Compound  Symmetry  Case  Method  Remark  Result
the third transition state in the aqueous cleavage of the P-O bond of PH(O)(OCH2CH3)-OCH2CH3 by acid hydrolysis with H3O⁺  -  3 further explicit waters, etchant at 1 mol/L, associative path; at this point: P-O breaks and H transfer  B3LYP-D4/C-PCM  -  P(central)–O(leaving) bond length 1.879 Å; modulus of the imaginary frequency ωi 585 cm⁻¹
diamond cubic Si  Fd-3m  interstitial vanadium (V, which isn't a vacancy), in the growth that favours it most, with chemical potentials relative to the elements of -1.39 eV for V  r2SCAN with HSE06 band edges  a lower state may be missing  defect formation energy at the valence band maximum (q = +2) 1.95 eV; defect formation energy at the valence band maximum (q = +1) 2.37 eV; defect formation energy at the valence band maximum (q = 0) 3.23 eV; defect formation energy at the valence band maximum (q = -1) 4.36 eV; defect formation energy with EF halfway between the VBM and CBM 2.94 eV
Ni(EtCp)2 adsorbed on Si-terminated NiSi2(111)  -  -  rev-vdW-DF2  this method missed its lab check on binding energies  Gibbs adsorption energy within the harmonic approximation at 200 °C and 10 Pa 0.06 eV; Gibbs adsorption energy within the harmonic approximation at 300 °C and 10 Pa 0.38 eV; Gibbs adsorption energy within the harmonic approximation at 400 °C and 10 Pa 0.71 eV
SiO2 (amorphous, 4.1 surface OH per nm²)  -  C atom (in a molecule with no bond to the surface; bonded to 3 H and N; one of 6 alike) of intact adsorbed HfCp(NMe2)3, coverage = 0.69/nm2  r2SCAN on r2SCAN+rVV10 geometries  one small patch, and a learned potential made the glass; the surface is metastable, as it has a lower form; at best metastable, as a reacted form is lower  Bader atomic charge q(C) in the electronic ground state 0.29 e; QTAIM charge of C in the presence of the core hole, including the hole's charge -0.78 e; adsorbate Bader electron gain in the core-hole state (overstates charge transfer) 0.04; spread of the C 1s initial-state shifts across like atoms (highest minus lowest) 0.33 eV
melt-quenched Al2O3 thin film on bcc Mo(111)  -  layer with 48 atoms nm⁻², mean of 2 structures, cell cross-section 155 Å²  PBEsol + Boltzmann transport  the same calculation in r2SCAN missed its lab check; a learned potential made the layer  diffusivity of surface scattering, 1 - p (0 if perfectly specular) 0.918; excess resistivity × film thickness per surface, thick-film limit 10.33 μΩ cm nm
vacancy on the O sublattice at the 180° ferroelectric domain wall on (100) in polar orthorhombic (Pca2₁) Hf0.5Zr0.5O2  -  with the tetragonal pattern reversed and the polar layers in register, cations ordered in planes that alternate along c, charge 0, defect at (0.25, 0.25, 0.25) of the non-polar parent's cell, 4-fold O site, one defect per 51 Å² of wall, wall moving with oxygen crossing the cation plane  r2SCAN+rVV10  not checked against measurements  energy barrier for the domain wall to step through the defect in the easier direction 0.051 eV; ΔE‡ of the domain-wall step through the defect, harder direction 0.205 eV; overall barrier to wall passage through the defect, lower-barrier direction 0.222 eV; highest overall energy barrier for domain-wall motion past the defect in the harder direction 0.235 eV; domain-wall motion barrier without the defect, for the same wall area 0.112 eV
electron-impact fragmentation of AlH2(NCO) gas into the positive ion AlH2⁺ and the negative ion NCO⁻  -  -  PBE0-D3(BJ)//ωB97X-D3(BJ)  not checked against measurements  thermochemical onset at 0 K 9.00 eV
clean (010) facet of β-Ga2O3  -  reaction Ga(tfac)2* + Htfac(g) → Ga(tfac)3* + H* (on O) (tfac = trifluoroacetylacetonate) at a top Ga atom (originally bonded to 3 O), 1.37 nm² supercell  RPBE//r2SCAN+rVV10  not checked against measurements; a state may be metastable; crowded by its periodic images; the surface is metastable, as it has a lower form  energy change on ligand uptake 0.30 eV
reaction Mo(CH2CHCH2)Cp(CO)* → Mo(CH2CHCH2)(Cp)* + CO* on Mo(321)  -  -  rev-vdW-DF2  the barrier may be too low, as DFT didn't follow the whole path  Mo-C separation at the saddle point for the dissociating bond 3.17 Å; imaginary frequency of the transition state (magnitude, rigid slab) 67 cm⁻¹; Bader charge on the adsorbate in the transition state (net) -2.80 e; zero-point energy correction to the forward activation energy -0.02 eV
reaction Ti(cyclo[CCHCHCHCH])(N(CH3)2)3* → Ti(N(CH3)2)3* + cyclo[CCHCHCHCH]* on Al-terminated γ-TiAl(110)  -  -  rev-vdW-DF2  this method missed its lab check; a lower path, on which other bonds change too, may exist; the barrier may be too low, as DFT didn't follow the whole path  Ea from the adsorbed reactant 0.59 eV
gas-phase oxidative addition WCp2 + H2 → WH2Cp2  -  -  ωB97X-D3(BJ)  -  molar reaction entropy ΔrS at T = 298 K and p = 1 bar -147.9 J/(mol K); reaction zero-point energy change ΔE_ZPE 24.6 kJ mol⁻¹
a 6-atom Au cluster on monolayer WS2  -  lowest form found, unreacted with the surface  HSE06+D3(BJ)//r2SCAN+rVV10  the same calculation in r2SCAN+rVV10 missed its lab check; the flat form isn't level  island binding energy per atom with respect to well-separated adatoms (> 0 if bound) 1.43 eV; binding energy per atom relative to free atoms (positive = bound) 2.32 eV; fragmentation energy into adsorbed clusters of 4 and 2 atoms 1.72 eV
amorphous In-Ga-Zn-O (In:Ga:Zn = 1:3:2)  -  O atom (bonded to 2 Ga and 1 Zn; 3.00 Å from the defect) at interstitial H (charge -1; as H on metal; nearest metals Ga at 1.5 Å, Zn at 2.5 Å, In at 2.5 Å, Ga at 3.0 Å and Zn at 3.4 Å)  LAK on r2SCAN geometries  such values missed their lab check; a learned potential made the glass; usually not the lowest form at this charge  ¹⁷O NMR quadrupolar coupling parameter C_Q 4.42 MHz
tetragonal (P42/nmc) ZrO2 with La on 18.8% of the cation sites and compensating vacancies on 4.69% of the O sites  -  stress-free, one quasi-random Zr26La6O61 cell  r2SCAN+rVV10  the tetragonal cell is distorted, and is tetragonal only on average; nearer to cubic than to tetragonal  average Bader charge of La 2.16 e; average Bader charge of Zr 2.68 e; average Bader charge of O -1.35 e
the gas-phase dissociative electron attachment e⁻ + SiF2Br → SiF2⁻ + Br  -  -  ωB97M-V//ωB97X-D3(BJ)  not checked against measurements  thermochemical onset at 0 K 1.49 eV
IGZO (InGaZnO4)  P2/m, no. 10  complex formed by Li at the Zn position and an interstitial H atom, Ga and Zn ordered in rows, charge +1, spin 1/2, about C1 symmetry, nucleus: O with 2 Ga at 1.97 to 1.98 Å and 1 Li at 2.01 Å, with the most spin  r2SCAN on HSE06 geometries  in a test radical the isotropic part was over 25% off the all-electron value  isotropic ¹⁷O HFCC -72.2 MHz; ¹⁷O anisotropic HFCC A_aniso (A∥ = A_iso + 2A_aniso) -89.2 MHz
Hf(N(CH3)2)3(NH2) adsorbed on Hf/N-terminated HfN(100)  -  -  rev-vdW-DF2  -  net adsorbate charge (Bader partitioning of the electron density) -0.69 e; adsorption-induced work function shift Δφ for a surface area of 1.54 nm² per adsorbate -0.25 eV; highest harmonic wavenumber of the adsorbate 3445 cm⁻¹
isolated neutral He–Os diatomic system  -  lowest-lying state found, measured from the free-atom dissociation limit  scalar-relativistic MP2  not checked against measurements; lacks spin-orbit coupling, which matters here  interatomic potential at 2 Å 0.789 eV; interatomic potential at 2.2 Å 0.505 eV; interatomic potential at 2.4 Å 0.314 eV; interatomic potential at 2.6 Å 0.186 eV; interatomic potential at 2.8 Å 0.105 eV; interatomic potential at 3 Å 0.055 eV
reaction W((CH3)3CN)2* + O* → W(CH3C(CH2)(CH3)N)((CH3)3CN)* + OH* on W(110)  -  -  harmonic transition-state theory on RPBE//rev-vdW-DF2  a ligand is bound by another atom than usual  log10 of the reverse rate coefficient in s⁻¹ per surface site at 300 °C, for unit coverages of the reacting species 5.6
water-solvated anion C5H8NO2⁻  -  singlet; ligand, in any protonation state: L-prolinate  B3LYP-D4/C-PCM with 12 explicit outer waters  -  average number of hydrogen bonds donated to outer-sphere water molecules 0.0; average number of H-bonds accepted from outer-shell waters 6.3
surface decomposition of CH2N* to CH2* + N* on the Si termination of TiSi2(111) in the C54 phase  -  -  harmonic transition-state theory on optB88-vdW//rev-vdW-DF2  the same calculation in rev-vdW-DF2 missed its lab check on barriers  log10(k1/s⁻¹), forward step, T = 200 °C 6.0; log10(k1/s⁻¹), forward step, T = 300 °C 7.2; log10(k1/s⁻¹), forward step, T = 400 °C 8.1; log10 of the reverse rate coefficient in s⁻¹ per surface site at 300 °C, for unit coverages of the reacting species 0.4
O vacancy with added F near the interface of amorphous Al2O3 on β-Ga2O3(-201)  -  1.1 angstroms inside the Al2O3 (amorphous) from interface 1  HSE06 hybrid DFT  one site in one model; a lower structure may be missing; not checked against measurements  binding energy (positive if bound) relative to a free F atom (Fermi level at the VBM of β-Ga2O3) 3.35 eV; binding energy (positive if bound) relative to a free F atom (Fermi level at mid-gap of β-Ga2O3) 5.45 eV
dissociation of GeF3(NH2) into GeF2(NH2) and F in the gas phase  -  -  CCSD(T)//ωB97X-D3(BJ)  not checked against measurements  D_0 5.51 eV
diamond (carbon)  -  O on a lattice site, dopant-favourable growth limit, (Δμ_O, Δμ_C) = (-2.1, 0.12) eV with respect to the elements  r2SCAN with HSE06 band edges  an unsure finite-size correction; not checked against measurements  defect formation energy at the valence band maximum (q = -2) 16.57 eV
amorphous HfO2 with 6.7 OH per nm²  -  surface O atom (bonded to 2 H and Hf; donating 2 H bonds to O; 3.0 Å below the adsorbate-free surface's top heavy atom) beside intact adsorbed hexafluoroacetylacetone (enol), coverage 0.84 per nm²  r2SCAN on r2SCAN+rVV10 geometries  one small patch, and a learned potential made the glass; at best metastable, as a reacted form is lower; a bond of the surface opens  Bader atomic charge q(O) in the electronic ground state -1.42 e; QTAIM charge of O in the presence of the core hole, including the hole's charge -1.07 e
electron-impact ion-pair formation from gas-phase InCl(NH2) giving In(NH2)⁺ and Cl⁻  -  -  PBE0-D3(BJ)//ωB97X-D3(BJ)  not checked against measurements  thermochemical onset at 0 K 6.64 eV
interstitial H2 molecule in a-InGaZnO of composition In:Ga:Zn = 2:1:2  -  εF at the CBM, chemical potential taken from H2 gas  r2SCAN meta-GGA  a learned potential made the glass; not checked against measurements  formation energy SD across sites bordering voids (H2 undissociated, charge state 0) 0.12 eV
SiCl4 adsorbed on GaN(0001), with H on three in four of the top Ga atoms  -  coverage 0.95 per nm², reacted: split into SiH2Cl2 (with H2 from the surface, on Ga) and 2 × Cl (on Ga), 2 Si-Cl bonds opened  HSE06-D3//r2SCAN+rVV10  not checked against measurements; the slab has an unscreened polarization field; other products may be lower  adsorption energy of the reacted state relative to the gas-phase molecule (negative if exothermic) -1.81 eV
180° wall with an (010) wall plane in the polar o-phase (Pca2_1) of ZrO2  -  with the tetragonal pattern reversed and the polar layers in register, which is locally Pbca, strained across the polar axis by -1.5% along a and 0% along b  r2SCAN meta-GGA  not checked against measurements  domain wall formation energy per unit area -24.7 mJ/m²; Eb for whole-wall migration by one step, oxygen staying within its cation tetrahedron 394.7 mJ/m²; polarisation change across the wall, with oxygen remaining in its cation tetrahedron 108.4 μC/cm2
gas-phase reaction Si(nPr)Cl3 + H2O → Si(nPr)Cl2(OH) + HCl  -  -  CCSD(T)//PBE0-D3(BJ)  -  ΔH_rxn at 298 K -17.2 kJ mol⁻¹
gas-phase dissociative ionization e⁻ + InMe(NEtMe) → In(NEtMe) + CH3⁺ + 2 e⁻  -  -  ωB97M-V//ωB97X-D3(BJ)  not checked against measurements  thermochemical onset at 0 K 10.56 eV
gas-phase dissociative ionization e⁻ + Ge(OEt)2 → Ge(OEt)⁺ + OEt + 2 e⁻  -  -  B2GP-PLYP-D3(BJ)//ωB97X-D3(BJ)  not checked against measurements; a structure keeps a stray imaginary mode  thermochemical onset at 0 K 10.28 eV